Calculated properties

* Al6P2As3Sb (space group Pmm2), neutral F interstitial, 24-atom cell, from the pure elements: AM05 (remark: doubtful: it includes the strain energy of another functional's geometry) formation energy -2.8 eV
* Sc₅Cu₂ (space group C2/c, #15), neutral missing Cu atom, supercell of 28 atoms, under scandium-rich conditions: HSE (remark: doubtful: it includes the strain energy of another functional's geometry) formation energy 0.9 eV
* CsAlCl₄ (cesium tetrachloroaluminate) (space group Pnma, #62), neutral missing Al atom, 24-atom supercell, elemental reference states: r²SCAN (remark: doubtful: the cell, or its vacuum, may be too small for this result) formation energy 8.5 eV
* CoCu₃In₆ (space group P3m1, #156), neutral native Cu interstitial, 30-atom supercell, elemental reference states: DFT-LDA (remark: doubtful: it includes the strain energy of another functional's geometry) formation energy 0.7 eV
* CaMg₄Rh (space group Pmma, #51), neutral missing Ca atom, 48-atom supercell, elemental reference states: SevenNet-0 (machine-learned potential) formation energy 1.7 eV
* Nb2VMo (space group F-43m), neutral V-on-Nb antisite (next to 4 Mo and 4 Nb), 32-atom cell, from the pure elements: mBEEF (remark: doubtful: it includes the strain energy of another functional's geometry) formation energy 0.1 eV
* LaCu2Zn10 (space group P-1), neutral O interstitial, 26-atom cell, from the pure elements: HSE (remark: doubtful: it includes the strain energy of another functional's geometry) formation energy -2.0 eV
* V₃Mo₄ (space group R3̄, #148), neutral missing vanadium atom, supercell of 28 atoms, under molybdenum-rich conditions: GGA-PBEsol formation energy 3.4 eV
* V₂MoB₆ (space group P6/mmm, #191), neutral missing vanadium atom, 54-atom supercell, elemental reference states: SevenNet-l3i5 (machine-learned potential) formation energy 1.8 eV
* Ca2Au4AgAl3 (space group P-4m2), neutral Ca vacancy, 30-atom cell, from the pure elements: HSE (remark: doubtful: it includes the strain energy of another functional's geometry) formation energy 3.1 eV
* Mg₃ScPt₁₂ (space group P4/mmm, #123), neutral Mg-on-Pt antisite defect (site 5 of 5), 32-atom supercell, elemental reference states: r2SCAN+SOC (remark: doubtful: it includes the strain energy of another functional's geometry) formation energy -1.1 eV
* PdPtCo₂Ge₂ (space group P4mm, #99), neutral Co-on-Pt antisite defect, 24-atom supercell, elemental reference states: GGA-PBEsol formation energy 0.9 eV
* Sn2F3Cl (space group P213), neutral Cl interstitial, 24-atom cell, from the pure elements: GGA-PBEsol formation energy 0.4 eV
* AgNiTe₂ (space group R3̄m, #166), neutral native Ni interstitial, 28-atom supercell, elemental reference states: r2SCAN+rVV10 (remark: doubtful: it includes the strain energy of another functional's geometry) formation energy -0.1 eV
* Al3P2As (space group P3m1), neutral Al-on-P antisite (site 1 of 2), 24-atom cell, from the pure elements: PBEsol+D3(BJ) (remark: doubtful: it includes the strain energy of another functional's geometry) formation energy 3.9 eV
* TlO₃Cl (space group R3m, #160), neutral missing Tl atom, 35-atom supercell, elemental reference states: GGA-PBEsol formation energy 2.7 eV
* Fe₃CoPd₂Ni₆ (space group Pm, #6), neutral Ni-on-Pd antisite defect (next to 2 Co, 4 Fe, 4 Ni and 2 Pd), 24-atom supercell, elemental reference states: r²SCAN formation energy -0.1 eV
* Pt₃S₂Se₂Te₂ (space group C2/m, #12), neutral native Pt interstitial, 27-atom supercell, elemental reference states: HSE06+D3(BJ) (remark: doubtful: it includes the strain energy of another functional's geometry) formation energy 1.1 eV
* Hf₂Zr₂TaSe₁₀ (space group P3̄m1, #164), neutral Ta-on-Zr antisite defect, 45-atom supercell, elemental reference states: rVV10 formation energy 1.9 eV
* Sc₃GaO₆ (space group Cmc2₁, #36), neutral missing O atom (site 3 of 4), 40-atom supercell, elemental reference states: DFT-LDA (remark: doubtful: it includes the strain energy of another functional's geometry) formation energy 6.8 eV
* MgFeIr₂ (space group P4/mmm, #123), neutral missing Ir atom, 32-atom supercell, elemental reference states: SevenNet-l3i5 (machine-learned potential) formation energy 0.6 eV
* Ga₃AlSe₄ (space group P6₃mc, #186), neutral missing Se atom (site 4 of 4), 48-atom supercell, elemental reference states: rVV10 formation energy 2.6 eV
* Ti₂PtNiCu₂Al₂ (space group P4̄m2, #115), neutral Ti-on-Ni antisite defect, 32-atom supercell, elemental reference states: r²SCAN (remark: doubtful) formation energy 1.7 eV
* RhCu5 (space group R32), neutral Cu vacancy (next to 9 Cu and 3 Rh), 24-atom cell, Cu-rich: DFT-LDA (remark: doubtful: it includes the strain energy of another functional's geometry) formation energy 1.9 eV